Calculated properties

We ran GGA-PBEsol on Ir3Mg (Cmmm) and found that its bulk modulus B0 is 272 GPa.

We ran r²SCAN on HgZn8 (I4/mmm) and found that its theoretical band gap Eg is 0.0 eV.

We ran GGA-PBEsol on BaSrS2O6 (No. 148) (in the BaSrSe2O6 lattice) and found that its theoretical band gap Eg is 4.2 eV.

When CrAl4 (Im-3m) is calculated with HSE, the theoretical smallest direct gap is 0.344 eV.

We ran HSEsol on V3Mo3Sn2 (No. 155) and found that its electronic DOS in a window of about ±0.2 eV centered on the Fermi energy is 0.348 states/eV per atom.

When Y3Cu2Ag (P4/mmm) is calculated with HSE, the formation enthalpy is -0.3 eV/atom.

When Ba3Ca2As4 (No. 12) is calculated with r²SCAN, the volume per atom is 33 Å³/atom.

We ran GGA-PBEsol on LaInSi2 (No. 164) and found that its electronic DOS in a window of about ±0.2 eV centered on the Fermi energy is 0.290 states/eV per atom, its G_Hill is 34.38 GPa, its VRH-averaged elastic modulus E is 89.04 GPa, its elastic constant C11 is 123.6 GPa, its elastic constant C12 is 51.48 GPa and its elastic constant C13 is 50.24 GPa.

When MgZnSi (No. 216) (in the MgZnGa lattice) is calculated with r²SCAN, the theoretical band gap Eg is 0.0 eV.

When KAlSe2 (No. 166) is calculated with RPA@r2SCAN, the formation enthalpy is -1.3 eV/atom.

We ran GGA-PBEsol on PdAuSb2 (No. 164) (remark: without LO-TO splitting) and found that its highest optical phonon frequency at Γ is 185 cm^-1.

When Al4B2N4AsP (No. 8) is calculated with PET-OMat-S (machine-learned potential), the G_Hill is 93.22 GPa, the VRH-averaged elastic modulus E is 235.1 GPa, the νH is 0.261, the theoretical Vickers hardness (Hv, empirical model) is 14.08 GPa, the polycrystalline longitudinal sound velocity is 9.098 km/s and the S-wave velocity of the polycrystalline material is 5.175 km/s.